Computed values

We ran rev-vdW-DF2 on subsurface oxygen occupying an interstitial position in Al-terminated Al3Ta(110) (O adlayer at 10.0 at./nm² (7 at./cell), most weakly held atom buried at its energetically preferred site 2.15–5 Å down, rest of the layer still on the surface) and found that its smallest of the three oxygen vibration frequencies in the rigid-lattice approximation is 285 cm-1, its vibrational wavenumber of O in the frozen host (intermediate mode of three) is 358 cm-1 and its O vibrational frequency (highest of three modes, frozen lattice) is 477 cm-1. When subsurface interstitial O under the Rh(111) surface (the most weakly bound atom of an adsorbed layer of 10.6 O atoms/nm² (6 per cell), with the others left on the surface, most stable site 2.15 to 4.3 Å deep) is calculated with rev-vdW-DF2, the smallest of the three oxygen vibration frequencies in the rigid-lattice approximation is 560 cm-1, the vibrational wavenumber of O in the frozen host (intermediate mode of three) is 562 cm-1 and the O vibrational frequency (highest of three modes, frozen lattice) is 602 cm-1. We ran rev-vdW-DF2 on interstitial O in the Cu(111) subsurface (O adlayer at 5.9 at./nm² (3 at./cell), most weakly held atom buried at its energetically preferred site 2.15–4.3 Å down, rest of the layer still on the surface) (remark: metastable, as a structure with another adatom moved lies lower) and found that its smallest of the three oxygen vibration frequencies in the rigid-lattice approximation is 345 cm-1, its vibrational wavenumber of O in the frozen host (intermediate mode of three) is 371 cm-1 and its O vibrational frequency (highest of three modes, frozen lattice) is 416 cm-1. We ran rev-vdW-DF2 on the TS geometry for migration of atomic oxygen into the RhAl(110) surface terminated by both Al and Rh (θ_O = 5.3 nm⁻² (4 atoms/cell), least-bound adatom between its lowest on-surface minimum and its lowest subsurface minimum at depth ≤ 2.15 Å, rest of the adlayer still adsorbed) and found that its frozen-host vibration frequency of the oxygen atom for the softer of its two modes transverse to the path is 367 cm-1 and its O local vibrational mode (LVM) frequency, higher of two normal to the migration path, host frozen is 497 cm-1.